Calculated properties

HfZrTiIn (space group P4/nmm) by r2SCAN => maximum sphere-projected spin moment 0.53 Bohr magnetons
Y₄Mg₃Ir (space group P4/mmm) by r2SCAN => (ρλ)_max (worst transport axis) 19.9 ×10⁻¹⁶ Ω m², transport spin polarization Pt -4 %
K₃Sc₃MoO₈ (space group C2/m) by HSE06 => maximum absolute local magnetic moment on Mo (atomic-sphere integration) 1.09 Bohr magnetons
C₉H₁₃N₃OSSn (space group P2₁) by r²SCAN+rVV10 => main component Vzz of the EFG tensor at S 16.0 ×10²¹ V/m², EFG asymmetry parameter η at the S site 0.53, S NQCC (absolute value) 26.9 MHz, highest NQR transition frequency for S 14.1 MHz
YHfPt₄Si₂ (space group Amm2) by r2SCAN => ε2^inter(3 eV) 17, ε2^inter(5 eV) 11
LiMn(CO₃)(SO₄) (space group P2₁) by r²SCAN+U => splitting between the top valence band and the next same-spin band 0.04 eV
Tl₂MgNp₃O₁₂ (space group C2/m) by r2SCAN => ΔEf -2.48 eV per atom
LaAgAs₂ (space group Fmm2) by r2SCAN => main component Vzz of the EFG tensor at La 5.58 ×10²¹ V/m², EFG asymmetry parameter η at the La site 0.04, La NQCC (absolute value) 27.8 MHz, highest NQR transition frequency for La 5.95 MHz, main component Vzz of the EFG tensor at Ag -0.33 ×10²¹ V/m², EFG asymmetry parameter η at the Ag site 0.33